Simulation summary

| compound | system | method | remark | log10 of the net rate per site in s⁻¹, ignoring competing reactions (150 °C) | log10 of the net rate per site in s⁻¹, ignoring competing reactions (250 °C) | log10 of the net rate per site in s⁻¹, ignoring competing reactions (350 °C) |
|---|---|---|---|---|---|---|
| OH-terminated amorphous SiO2 (4.1 OH nm⁻²) | reaction O-H* + HfCp2Me2 → O-Hf(C5H5)2Me* + CH4 (HfCp2Me2 = bis(cyclopentadienyl)dimethylhafnium) at a full inhibitor layer of butylphosphonic acid (bound by BuPO3H2 + OH* → PC4H10O3* + H2O; 3.4 per nm²), less one molecule per cell,, supercell area 1.45 nm², p_gas = 10 Pa | transition-state theory on optB88-vdW//r2SCAN+rVV10 | not checked against measurements; a higher saddle may lie on the way; a spectator ligand has slipped on or left its metal; one patch of a glass that a learned potential made; the slab has a lower form; with estimated vibrations | 0.3 | -0.5 | -0.9 |